According to r²SCAN, PtAg₄ [Immm, no. 71] (remark: doubtful: it includes the strain energy of another functional's geometry) has a ΔEf of 0.0 eV/atom.
At the GGA-PBE level, CsKAgSbCl6 [P4/nmm] (remark: doubtful: it includes the strain energy of another functional's geometry) shows a ΔEf of -1.4 eV/atom.
According to revTPSS, Sn5Ge7 [C2] has a ΔEf of 0.1 eV/atom.
According to MS2, Ag2TaNbO6 [R-3] has a ΔEf of -1.9 eV/atom.
According to GGA-PBE, ordered Ti₀.₅Hf₀.₅GeSi [C2, no. 5] (remark: doubtful: it includes the strain energy of another functional's geometry) has a ΔEf of -0.4 eV/atom.
At the GGA-PBE level, ordered Ta₀.₅Nb₀.₅P [P1, no. 1] (remark: doubtful: it includes the strain energy of another functional's geometry) shows a ΔEf of -1.0 eV/atom.
According to DFT-LDA, Cu₆S₅Se [P3m1, no. 156] (remark: doubtful: it includes the strain energy of another functional's geometry) has a ΔEf of -0.3 eV/atom.
At the PBE+D3 level, Bi₂OSeTe [R3m, no. 160] (remark: doubtful: it includes the strain energy of another functional's geometry) shows a ΔEf of -0.5 eV/atom.